Simulation summary

amorphous Ga-Zn oxide (Ga:Zn = 1:5), Zn atom (bonded to 3 O; 3.91 Å from the defect) at an O vacancy holding one H (charge -1; as H on metal; the missing O was bonded to 4 Zn; nearest metals Zn at 1.6 Å, Zn at 1.8 Å, Zn at 1.8 Å, Zn at 2.5 Å and Zn at 3.4 Å) by DFT (r2SCAN) (remark: such values missed their lab check; a learned potential made the glass; metals trap two of the electrons, and in HSE06 such forms are almost never as stable as charge +1) -> quadrupole coupling C_Q of ⁶⁷Zn 49.5 MHz, field-gradient asymmetry η 0.51
amorphous In-Ga-Zn-O (In:Ga:Zn = 1:3:6), Zn atom (bonded to 4 O; 2.90 Å from the defect) at interstitial H (charge -1; as H on metal; nearest metals Zn at 1.7 Å, Ga at 1.7 Å, Zn at 2.5 Å, Zn at 2.9 Å and Zn at 3.1 Å) by HSE06 on r²SCAN geometries (remark: such values missed their lab check; a learned potential made the glass; usually not the lowest form at this charge) -> quadrupole coupling C_Q of ⁶⁷Zn 23.1 MHz
non-crystalline Ga-Zn oxide of metal composition Ga:Zn = 1:2, Zn atom (bonded to 4 O; 3.26 Å from the defect) at an O vacancy holding two H (charge 0; as two H on metals; the missing O was bonded to 1 Ga and 3 Zn; nearest metals Ga at 1.8 Å, Zn at 2.1 Å, Zn at 2.2 Å, Zn at 3.1 Å and Zn at 3.2 Å) by LAK on r²SCAN geometries (remark: such values missed their lab check; a learned potential made the glass; includes a lasting rearrangement of the glass) -> quadrupole coupling C_Q of ⁶⁷Zn 24.1 MHz
amorphous In-Zn oxide (In:Zn = 1:5), Zn atom (bonded to 4 O at 1.92 to 2.07 Å), defect-free, quenched sample 4 by LAK on r²SCAN geometries (remark: such values missed their lab check; a learned potential made the glass) -> quadrupole coupling C_Q of ⁶⁷Zn 16.6 MHz
amorphous In-Zn oxide (In:Zn = 1:2), Zn atom (bonded to 3 O; to 4 O without the defect; 1.64 Å from the defect) at an O vacancy (charge 0; the missing O was bonded to 1 In and 2 Zn; nearest metals Zn at 1.6 Å, Zn at 1.6 Å, In at 1.9 Å, Zn at 3.3 Å and Zn at 3.4 Å) by DFT (r2SCAN) (remark: such values missed their lab check; a learned potential made the glass) -> quadrupole coupling C_Q of ⁶⁷Zn 18.8 MHz, field-gradient asymmetry η 0.53
non-crystalline In-Zn oxide of metal composition In:Zn = 2:1, Zn atom (bonded to 4 O at 1.93 to 2.03 Å) (the lower in coupling of 2 such), sample 4, generated by quenching, no defect introduced by LAK on r²SCAN geometries (remark: such values missed their lab check; a learned potential made the glass) -> quadrupole coupling C_Q of ⁶⁷Zn -15.9 MHz
amorphous In-Ga-Zn-O (In:Ga:Zn = 2:1:3), Zn atom (bonded to 4 O at 1.89 to 2.00 Å), sample 3, generated by quenching, no defect introduced by r²SCAN with semicore states (remark: such values missed their lab check; a learned potential made the glass) -> quadrupole coupling C_Q of ⁶⁷Zn -19.2 MHz
amorphous In-Ga-Zn-O (In:Ga:Zn = 1:1:2), Zn atom (neighbours O at 1.83, 1.93 and 2.02 Å; nearest metal In at 3.19 Å; 2.32 Å from the defect) at an O vacancy (charge +2; the missing O was bonded to 2 In and 2 Zn; nearest metals Zn at 2.3 Å, In at 2.3 Å, In at 2.3 Å, Zn at 2.8 Å and Zn at 3.2 Å) by LAK on r²SCAN geometries (remark: such values missed their lab check; a learned potential made the glass) -> quadrupole coupling C_Q of ⁶⁷Zn 51.1 MHz, field-gradient asymmetry η 0.69
non-crystalline Ga-Zn oxide of metal composition Ga:Zn = 1:1, Zn atom (with a share of the trapped electrons; neighbours O at 1.97, 2.11 and 2.30 Å; nearest metal Ga at 2.44 Å; 2.33 Å from the defect) at interstitial H (charge -1; as a hydroxyl; nearest metals Zn at 2.2 Å, Zn at 2.3 Å, Ga at 2.4 Å, Ga at 2.5 Å and Zn at 2.6 Å) by LAK on r²SCAN geometries (remark: such values missed their lab check; a learned potential made the glass; metals trap two of the electrons; includes a lasting rearrangement of the glass) -> quadrupole coupling C_Q of ⁶⁷Zn -29.2 MHz, field-gradient asymmetry η 0.49
non-crystalline Ga-Zn oxide of metal composition Ga:Zn = 2:1, Zn atom (bonded to 4 O at 1.93 to 2.04 Å), sample 8, generated by quenching, no defect introduced by LAK on r²SCAN geometries (remark: such values missed their lab check; a learned potential made the glass) -> quadrupole coupling C_Q of ⁶⁷Zn -20.0 MHz
non-crystalline In-Zn oxide of metal composition In:Zn = 1:3, Zn atom (bonded to 4 O; 2.85 Å from the defect) at an O vacancy with one H 2.2 Å away (charge -1; as H on metal; the missing O was bonded to 1 In and 3 Zn; the metals nearest to the vacant site are Zn at 1.6 Å, In at 1.9 Å, Zn at 2.1 Å, Zn at 2.2 Å and Zn at 3.2 Å) by LAK on r²SCAN geometries (remark: such values missed their lab check; a learned potential made the glass; the structure isn't a minimum in HSE06; it may ionize in a larger cell; metals trap two of the electrons, and in HSE06 such forms are almost never as stable as charge +1) -> quadrupole coupling C_Q of ⁶⁷Zn 29.4 MHz
amorphous In-Ga-Zn oxide (In:Ga:Zn = 5:1:6), Zn atom (bonded to 4 O; to 5 O without the defect; 2.78 Å from the defect) at an O vacancy holding two H (charge 0; as two H on metals; the missing O was bonded to 1 In and 2 Zn; nearest metals Zn at 1.9 Å, In at 2.1 Å, Zn at 2.1 Å, Zn at 2.8 Å and Zn at 3.0 Å) by LAK on r²SCAN geometries (remark: such values missed their lab check; a learned potential made the glass; includes a lasting rearrangement of the glass) -> quadrupole coupling C_Q of ⁶⁷Zn -23.7 MHz
a-InGaZnO4 (low density, 4.75 g/cc), Zn atom (neighbours O at 2.00, 2.00, 2.04 and 2.18 Å; H at 1.88 Å; nearest metal In at 3.14 Å; 1.88 Å from the defect) at two interstitial H from a split H2 (charge 0; as one H on metal and a hydroxyl; the metals nearest to either H are Zn at 1.9 Å, In at 1.9 Å, Ga at 2.4 Å, In at 2.5 Å and Zn at 3.2 Å) by DFT (r2SCAN) (remark: such values missed their lab check; a learned potential made the glass) -> quadrupole coupling C_Q of ⁶⁷Zn 12.3 MHz, field-gradient asymmetry η 0.61